{"compound": "LaNiGa2", "space_group": "Cmmm", "system": "+3.6% uniaxial strain along [010]", "method": "DFT (PBE)", "longest distance from Ga to its first shell of neighbours [Å]": 2.596, "mean transverse strain [%]": -0.965}